Calculated properties

α-Al2O3 (space group R-3c), Ca on Al's site next to Ge on Al's site, charge +1, spin 1/2, about C1 symmetry, nucleus: Al with 6 O at 1.80 to 2.18 Å, 2.18 Å from the atom with the most spin / HSE06 hybrid DFT (remark: the isotropic part lacks core polarization) / isotropic ²⁷Al hyperfine coupling a -23.3 MHz / axial ²⁷Al hyperfine coupling b (A∥ = a + 2b) 0.48 MHz
am-In2O3, O atom (bonded to 3 In; 3.98 Å from the defect) at an O vacancy holding one H (charge -1; as H on metal; the missing O was bonded to 4 In; nearest metals In at 1.9 Å, In at 2.2 Å, In at 2.4 Å, In at 2.4 Å and In at 3.4 Å) / r2SCAN meta-GGA (remark: not checked against measurements; a learned potential made the glass; it may ionize in a larger cell; metals trap two of the electrons, and in HSE06 such forms are almost never as stable as charge +1; includes a lasting rearrangement of the glass; without the cell's charged background, about 0.2 eV higher per unit of positive charge; with the core hole its sign may differ) / initial-state O 1s binding-energy shift (relative to its element's mean in the defect-free film) -0.25 eV / initial-state O 1s binding-energy shift (relative to the same atom without the defect) -0.03 eV
reaction Ir(acac)(CO)2* + H* → Ir(CO)2* + Hacac* on Ir(211) precovered with 5.5 H per nm², 1.82 nm² cell, Hacac: acetylacetone (enol), acac: acetylacetonate / rev-vdW-DF2 (remark: the barrier may be too low, as DFT didn't follow the whole path; DFT didn't follow the whole path) / Ir-O distance in the transition state (breaking bond) 3.07 Å / O-H distance in the transition state (forming bond) 1.00 Å / magnitude of the transition state's imaginary frequency (rigid slab) 72 cm-1 / net Bader charge on the adsorbate in the transition state 0.08 e / zero-point correction to the forward barrier 0.08 eV
α-cristobalite SiO2(101) with 4.9 single silanols per nm², etch step (*O)SiF2(CH3) + H2O(g) → *OH + SiF2(CH3)(OH)(g) (H2O breaking the last Si-O back bond), 1.63 nm² cell / HSE06-D3(BJ)//r²SCAN+rVV10 with a ωB97M-V cluster correction (remark: r2SCAN+rVV10 missed its lab check on barriers) / activation barrier (from the adsorbed state) 1.65 eV / transition-state energy (relative to the separated reactants) 1.00 eV / reverse barrier (from the adsorbed products) 1.29 eV
wurtzite zinc oxide (space group No. 186), defect pair of Al incorporated on the Zn sublattice and Ag incorporated on the Zn sublattice, charge +1, C1 symmetry, local vibrational mode: the 4th highest of 8, mostly of atoms other than the defect's Al / r2SCAN meta-GGA (remark: its lab check passed, but had no case like this) / harmonic wavenumber 659 cm-1
Te on S's site beside a vacancy of S in the same plane in free-standing monolayer 2H-WS2 / rev-vdW-DF2 (remark: not checked against measurements) / binding energy (positive if they attract) (between neutral defects) 0.05 eV
HfCp(NMe2)3 adsorbed on fluorinated bixbyite Y2O3(111), with 3.1 bridging F per nm², coverage 0.52 per nm², intact / RPBE-D3//r²SCAN+rVV10 (remark: not checked against measurements) / adsorption energy (negative if bound) -1.35 eV
NbI5 + TiCl4 → NbClI4 + TiCl3I (gas-phase ligand exchange) / r²SCAN-D4//ωB97X-D3(BJ) (remark: not checked against measurements) / transition-state enthalpy at 298 K (relative to the separated reactants, singlet path, step 2 of 2) 11.0 kJ/mol
a shorted capacitor of tetragonal (P4mm) BaTiO3 (001) on SrO-ended SrRuO3(001) and under Pd(001), 17 cation planes thick, ending in TiO2, cubic perovskite SrRuO3 and fcc Pd strained to fit the film, abrupt single-domain model, polarized away from the top interface, reached by spontaneous reversal from the opposite polarity, planes counted from the interface that the polarization points away from / r²SCAN+rVV10 (remark: not checked against measurements) / out-of-plane polar cation-anion offset in cation plane 1 0.09 Å / out-of-plane polar cation-anion offset in cation plane 2 0.09 Å / out-of-plane polar cation-anion offset in cation plane 3 0.13 Å / out-of-plane polar cation-anion offset in cation plane 4 0.11 Å / out-of-plane polar cation-anion offset in cation plane 5 0.13 Å / out-of-plane polar cation-anion offset in cation plane 6 0.11 Å
gaseous Ta(OEt)5, name: pentaethoxotantalum / binary-encounter-Bethe (BEB) theory on G0W0 levels//ωB97X-D3(BJ) (remark: not checked against measurements) / total electron-impact ionization cross section at 70 eV 43.7 Å² / total electron-impact ionization cross section at 100 eV 43.1 Å² / total electron-impact ionization cross section at 200 eV 34.9 Å² / total electron-impact ionization cross section at 500 eV 20.8 Å² / total electron-impact ionization cross section at 1000 eV 12.7 Å²
the gas-phase dissociative ionization e⁻ + Mo(CO)5(SMe2) → Mo(CO)4(SMe2) + CO⁺ + 2 e⁻ / ωB97M-V//ωB97X-D3(BJ) (remark: not checked against measurements) / thermochemical threshold energy at 0 K 15.68 eV
hexagonal gallium nitride, Be incorporated on the Ga sublattice, charge -1, C3v symmetry, local vibrational mode: the 2nd highest of 2, in a phonon gap / r2SCAN meta-GGA / share of the mode's kinetic energy (on the defect's Be) 0.30 / share of the mode's kinetic energy (on an N 1.83 Å from the defect's Be, the higher in share of 2 such) 0.28 / share of the mode's kinetic energy (on an N 1.82 Å from the defect's Be, the higher in share of 2 such) 0.08 / share of the mode's kinetic energy (on an N 1.83 Å from the defect's Be, the lower in share of 2 such) 0.07 / share of the mode's kinetic energy (on an N 1.82 Å from the defect's Be, the lower in share of 2 such) 0.06 / angle of the motion from the c axis (for the defect's Be) 3 degrees
amorphous In-Zn oxide (In:Zn = 1:5), O atom (bonded to 2 In and 2 Zn; 3.62 Å from the defect) at an O vacancy holding one H (charge -1; as H on metal; the missing O was bonded to 1 In and 3 Zn; nearest metals Zn at 1.8 Å, Zn at 2.0 Å, Zn at 2.2 Å, In at 2.7 Å and Zn at 3.0 Å) / r2SCAN meta-GGA (remark: not checked against measurements; a learned potential made the glass; it may ionize in a larger cell; metals trap two of the electrons, and in HSE06 such forms are almost never as stable as charge +1; includes a lasting rearrangement of the glass; without the cell's charged background, about 0.2 eV higher per unit of positive charge; with the core hole its sign may differ) / initial-state O 1s binding-energy shift (relative to its element's mean in the defect-free film) 0.15 eV / initial-state O 1s binding-energy shift (relative to the same atom without the defect) 0.03 eV
otherwise clean InSb(110), reaction H* + H* → H2(g) (recombinative desorption) at two top atoms that face each other across a trough (In-H and Sb-H), 1.80 nm² cell / RPBE//r²SCAN+rVV10 (remark: not checked against measurements) / reaction energy (to the separated products) -0.85 eV / reaction energy (to the adsorbed products, before desorption) -0.82 eV / desorption energy of the gaseous product -0.03 eV
gas-phase ion-pair formation e⁻ + In(SiMe3)Cl2 → In(SiMe3)Cl⁺ (rearranged) + Cl⁻ + e⁻ / CCSD(T)//ωB97X-D3(BJ) (remark: not checked against measurements) / thermochemical threshold energy at 0 K 5.33 eV
hydrogen-passivated Si0.5Ge0.5(100)-2×1 surface (one H on each dimer atom), intact adsorbed NH, coverage 0.82 per nm² / r²SCAN on r²SCAN+rVV10 geometries (remark: one random arrangement of the alloy; at best metastable, as a reacted form is lower; a bond of the surface opens) / shift of the vacuum level by the adsorbate (relative to the adsorbate-free surface) 0.25 eV
Pt2Si (diplatinum silicide) (space group No. 139), isolated 0.81 nm thick (112) slab, 4 atomic layers / r2SCAN meta-GGA (remark: this method missed its lab check on elements' work functions) / work function 5.27 eV
Cu diffusion along the coincidence interface of Ru(0001) with Ta-terminated WC-type TaN(0001), matched at 16:13 surface cells, rotated by 13.9°, TaN strained by 2.2% and 2.2% / RPBE (remark: the same calculation in r2SCAN missed its lab check; an idealized interface; metastable, as the host can rebuild around the defect) / energy of the pair of substitutional Cu and a vacancy on Ru sites above the most stable state of Cu there 1.38 eV
a single Ag adatom at an A step (with a square microfacet) of Au(111) / r²SCAN+rVV10 / distance to the nearest Au atom (at the step's foot) 2.73 Å / Bader charge (at the step's foot) 0.28 e / magnitude of its Hirshfeld spin moment (at the step's foot) 0.00 μB
MoO2F2(ads) → MoOF2(ads) + O(ads) on Mo(110) at an O precoverage of 10.7 nm⁻², 1.12 nm² cell / harmonic transition-state theory on RPBE//rev-vdW-DF2 (remark: the layer rearranges into a higher form than its reference, and a lower one may exist; the layer has a lower arrangement that the search missed; the barrier may be far too high, as the path may not begin at the reactant's lowest pose) / log10 of the forward rate constant in s⁻¹ (200 °C) 0.4 / log10 of the forward rate constant in s⁻¹ (300 °C) 2.5 / log10 of the forward rate constant in s⁻¹ (400 °C) 4.1
β-Si3N4(0001) surface with 6.0 OH and 6.0 NH groups per nm², C atom (in C12H33N4Zr; bonded to 2 H, N and C; C-N 1.49 Å, C-C 1.51 Å) of reacted Zr(NEtMe)4 (turned into C12H33N4Zr (with H from the slab, on O)), coverage 0.67 per nm² / r²SCAN ΔSCF on r²SCAN+rVV10 geometries (remark: not checked against measurements; the surface is metastable, as it has a lower form; other products may be lower) / core-level C 1s binding-energy shift (relative to C bonded to 2 H, N and C in gaseous Zr(NEtMe)4) 0.73 eV / initial-state part of the C 1s shift (relative to C bonded to 2 H, N and C in gaseous Zr(NEtMe)4) 1.46 eV / final-state (screening) part of the C 1s shift (relative to C bonded to 2 H, N and C in gaseous Zr(NEtMe)4) -0.73 eV
HfZrO4 (space group Pc), C on O's site next to Sc on Hf's site, polar orthorhombic phase, Hf and Zr in alternate (001) planes, charge +2, at a 3-fold site of O, C1 symmetry / PBEsol at r²SCAN's lattice / bond length C-O (the shortest at the defect) 1.359 Å
the gas-phase ligand exchange GeH4 + SiCl4 → GeH3Cl + SiHCl3 / transition-state theory with Eckart tunneling on PBE0-D3(BJ)//ωB97X-D3(BJ) (remark: not checked against measurements) / log10 of the rate constant in cm³ molecule⁻¹ s⁻¹ (100 °C, high-pressure limit) -39.0 / log10 of the rate constant in cm³ molecule⁻¹ s⁻¹ (200 °C, high-pressure limit) -33.5 / log10 of the rate constant in cm³ molecule⁻¹ s⁻¹ (300 °C, high-pressure limit) -29.9 / log10 of the rate constant in cm³ molecule⁻¹ s⁻¹ (400 °C, high-pressure limit) -27.3
diamond cubic Si (space group Fd-3m), Zn on Si's site next to interstitial Cr, charge +1, spin 3/2, about C3v symmetry, nucleus: Si with 4 Si at 2.35 to 2.37 Å, 6.03 Å from the atom with the most spin, mean of 6 alike / HSE06 hybrid DFT (remark: may be spin-contaminated; the isotropic part lacks core polarization) / isotropic ²⁹Si hyperfine coupling a 2.61 MHz / axial ²⁹Si hyperfine coupling b (A∥ = a + 2b) 0.90 MHz